Q: What does r²SCAN+U give for La3FeO6 (Cmc2_1, orthorhombic) (temperature: 300 K)?
A: The ω at 50% κ_ph accumulation (100 nm grains) is 56 cm^-1 and the ω at 90% κ_ph accumulation (100 nm grains) is 190 cm^-1.

Q: What does r2SCAN meta-GGA give for Zn2SiO5 (Imm2, orthorhombic) (temperature: 300 K)?
A: The ω at 50% κ_ph accumulation (100 nm grains) is 61 cm^-1 and the ω at 90% κ_ph accumulation (100 nm grains) is 132 cm^-1.

Q: What does r²SCAN+rVV10 give for CoFeS2 (Aem2, orthorhombic) (temperature: 600 K)?
A: The ω at 50% κ_ph accumulation (100 nm grains) is 61 cm^-1 and the ω at 90% κ_ph accumulation (100 nm grains) is 123 cm^-1.

Q: What does r²SCAN+rVV10 give for CaIn2SnTe4 (P2/m) (at 300 K)?
A: The ω at 50% κ_ph accumulation (100 nm grains) is 44 cm^-1 and the ω at 90% κ_ph accumulation (100 nm grains) is 77 cm^-1.

Task: estimate the r2SCAN meta-GGA result for Ca3Cu2Zn2As4 (P-3m1) (at 300 K).
Answer: ω at 50% κ_ph accumulation (100 nm grains) 71 cm^-1 and ω at 90% κ_ph accumulation (100 nm grains) 138 cm^-1

Q: What does r²SCAN+rVV10 give for Ba5CrN5 (C2/m, monoclinic) (temperature: 600 K)?
A: The ω at 50% κ_ph accumulation (100 nm grains) is 34 cm^-1 and the ω at 90% κ_ph accumulation (100 nm grains) is 107 cm^-1.

Task: estimate the r2SCAN meta-GGA result for Bi4O7 (P-1, triclinic) (temperature: 300 K).
Answer: ω at 50% κ_ph accumulation (100 nm grains) 51 cm^-1 and ω at 90% κ_ph accumulation (100 nm grains) 339 cm^-1

Q: What does r2SCAN meta-GGA give for half-Heusler TiRhSb (F-43m, cubic) (temperature: 300 K)?
A: The ω at 50% κ_ph accumulation (100 nm grains) is 90 cm^-1 and the ω at 90% κ_ph accumulation (100 nm grains) is 185 cm^-1.

Q: What does r2SCAN meta-GGA give for UVSe3 (Pnma, orthorhombic) (temperature: 600 K)?
A: The ω at 50% κ_ph accumulation (100 nm grains) is 48 cm^-1 and the ω at 90% κ_ph accumulation (100 nm grains) is 143 cm^-1.

Task: estimate the r2SCAN meta-GGA result for Ba2ScRuO6 (Fm-3m, cubic) (temperature: 300 K).
Answer: ω at 50% κ_ph accumulation (100 nm grains) 101 cm^-1 and ω at 90% κ_ph accumulation (100 nm grains) 302 cm^-1

Task: estimate the r2SCAN meta-GGA result for La2CrO2Se2 (P-1, triclinic) (temperature: 600 K).
Answer: ω at 50% κ_ph accumulation (100 nm grains) 65 cm^-1 and ω at 90% κ_ph accumulation (100 nm grains) 379 cm^-1

Task: estimate the r²SCAN+U result for Ca2MnSbO6 (P2_1/m, monoclinic) (temperature: 300 K).
Answer: ω at 50% κ_ph accumulation (100 nm grains) 87 cm^-1 and ω at 90% κ_ph accumulation (100 nm grains) 330 cm^-1

Q: What does r²SCAN+U give for Na4FePtO6 (C2, monoclinic) (temperature: 600 K)?
A: The ω at 50% κ_ph accumulation (100 nm grains) is 83 cm^-1 and the ω at 90% κ_ph accumulation (100 nm grains) is 226 cm^-1.

Task: estimate the r²SCAN+U result for perovskite YCrO3 (temperature: 600 K).
Answer: ω at 50% κ_ph accumulation (100 nm grains) 91 cm^-1 and ω at 90% κ_ph accumulation (100 nm grains) 299 cm^-1

Task: estimate the r²SCAN+rVV10 result for AuSeO3 (P-1, triclinic) (temperature: 300 K).
Answer: ω at 50% κ_ph accumulation (100 nm grains) 53 cm^-1 and ω at 90% κ_ph accumulation (100 nm grains) 200 cm^-1

Q: What does r2SCAN meta-GGA give for Cu6WSiS8 (P6_3mc, hexagonal) (temperature: 300 K)?
A: The ω at 50% κ_ph accumulation (100 nm grains) is 43 cm^-1 and the ω at 90% κ_ph accumulation (100 nm grains) is 61 cm^-1.

Task: estimate the r²SCAN+U result for MgMnSbO6 (P-31c, trigonal) (temperature: 300 K).
Answer: ω at 50% κ_ph accumulation (100 nm grains) 94 cm^-1 and ω at 90% κ_ph accumulation (100 nm grains) 231 cm^-1

Q: What does r2SCAN meta-GGA give for Ca4PtO6 (R-3c, rhombohedral) (temperature: 600 K)?
A: The ω at 50% κ_ph accumulation (100 nm grains) is 82 cm^-1 and the ω at 90% κ_ph accumulation (100 nm grains) is 308 cm^-1.

Task: estimate the r2SCAN meta-GGA result for wurtzite BeSe (P63mc) (at 300 K).
Answer: ω at 50% κ_ph accumulation (100 nm grains) 134 cm^-1 and ω at 90% κ_ph accumulation (100 nm grains) 183 cm^-1

Task: estimate the r²SCAN+rVV10 result for La2TeS2 (Immm, orthorhombic) (temperature: 300 K).
Answer: ω at 50% κ_ph accumulation (100 nm grains) 71 cm^-1 and ω at 90% κ_ph accumulation (100 nm grains) 224 cm^-1

Task: estimate the r²SCAN+U result for Fe2InSnO6 (P1) (at 600 K).
Answer: ω at 50% κ_ph accumulation (100 nm grains) 79 cm^-1 and ω at 90% κ_ph accumulation (100 nm grains) 214 cm^-1

Q: What does r²SCAN+rVV10 give for WSe2 (P63mc) (at 600 K)?
A: The ω at 50% κ_ph accumulation (100 nm grains) is 77 cm^-1 and the ω at 90% κ_ph accumulation (100 nm grains) is 117 cm^-1.

Q: What does r2SCAN meta-GGA give for NaPO3NH3 (P6_3, hexagonal) (temperature: 300 K)?
A: The ω at 50% κ_ph accumulation (100 nm grains) is 93 cm^-1 and the ω at 90% κ_ph accumulation (100 nm grains) is 173 cm^-1.

Task: estimate the r2SCAN meta-GGA result for CuPtWO6 (Pc, monoclinic) (temperature: 600 K).
Answer: ω at 50% κ_ph accumulation (100 nm grains) 79 cm^-1 and ω at 90% κ_ph accumulation (100 nm grains) 201 cm^-1

Task: estimate the r2SCAN meta-GGA result for Na4ScSbO6 (C2) (at 300 K).
Answer: ω at 50% κ_ph accumulation (100 nm grains) 92 cm^-1 and ω at 90% κ_ph accumulation (100 nm grains) 258 cm^-1

Task: estimate the r2SCAN meta-GGA result for Ba3Mo2O9 (R-3c, rhombohedral) (temperature: 300 K).
Answer: ω at 50% κ_ph accumulation (100 nm grains) 43 cm^-1 and ω at 90% κ_ph accumulation (100 nm grains) 242 cm^-1

Q: What does r²SCAN+U give for Zn2FeRh3O8 (R-3m) (at 300 K)?
A: The ω at 50% κ_ph accumulation (100 nm grains) is 100 cm^-1 and the ω at 90% κ_ph accumulation (100 nm grains) is 225 cm^-1.

Q: What does r²SCAN+U give for BiCoO(PO4) (P2_1/c, monoclinic) (temperature: 600 K)?
A: The ω at 50% κ_ph accumulation (100 nm grains) is 48 cm^-1 and the ω at 90% κ_ph accumulation (100 nm grains) is 379 cm^-1.

Task: estimate the r²SCAN+U result for CsVF4 (P2/c, monoclinic) (temperature: 300 K).
Answer: ω at 50% κ_ph accumulation (100 nm grains) 131 cm^-1 and ω at 90% κ_ph accumulation (100 nm grains) 389 cm^-1

Q: What does r2SCAN meta-GGA give for RbCrSe2 (R3m, rhombohedral) (temperature: 300 K)?
A: The ω at 50% κ_ph accumulation (100 nm grains) is 77 cm^-1 and the ω at 90% κ_ph accumulation (100 nm grains) is 136 cm^-1.

Q: What does r²SCAN+U give for BaSr2CoO5 (I4/mcm, tetragonal) (temperature: 300 K)?
A: The ω at 50% κ_ph accumulation (100 nm grains) is 66 cm^-1 and the ω at 90% κ_ph accumulation (100 nm grains) is 273 cm^-1.

Task: estimate the r²SCAN+rVV10 result for CrPSeS3 (C2/m) (at 600 K).
Answer: ω at 50% κ_ph accumulation (100 nm grains) 54 cm^-1 and ω at 90% κ_ph accumulation (100 nm grains) 143 cm^-1